Computed values

Task: estimate the transition-state theory on RPBE//r²SCAN+rVV10 result for the reaction O-VCl3* + H2O → O-VCl2(OH)* + HCl (co-reactant's ligand exchange; following O-H* + VCl4 → O-VCl3* + HCl; the grafted V is bonded to one O and one OH of the surface) on α-cristobalite SiO2(101) with 4.9 single silanols per nm² (1.63 nm² cell) (remark: r2SCAN+rVV10 missed its lab check on barriers).
Answer: common logarithm of the rate constant in s⁻¹ for the adsorbed reactant to cross the barrier at 400 °C 8.6